{"compound": "Bi2Se3", "system": "two-dimensional (2D) nanosheet", "method": "DFT (PBE)", "lattice constant a [Å]": 4.185, "mean distance to the nearest neighbour [Å]": 2.923, "height between the outermost atoms [Å]": 7.030}
{"compound": "TaMn6Al3As3", "space_group": "P-6m2", "system": "-3.6% biaxial strain in the (0001) plane, other dimensions held", "method": "DFT (PBEsol)", "density of states within about 0.4 eV of the Fermi level [states/eV per atom]": 0.839, "spin polarisation near the Fermi level [%]": 23.21, "largest spin moment on one atom [μB]": 1.632, "energy relative to the unstrained cell [meV/atom]": 49.86, "mean in-plane stress, positive in tension [GPa]": -16.66}